Task: estimate the r2SCAN meta-GGA result for cleavage along the (100) plane of aluminum in Fm-3m (interlayer spacing 1.99 Å at the cleavage plane).
Answer: cleavage stress σ at an opening of 1.4 Å (unrelaxed) 6.91 GPa, cleavage stress σ at an opening of 1.9 Å (unrelaxed) 3.64 GPa, cleavage stress σ at an opening of 2.6 Å (unrelaxed) 1.69 GPa and cleavage stress σ at an opening of 3.6 Å (unrelaxed) 0.52 GPa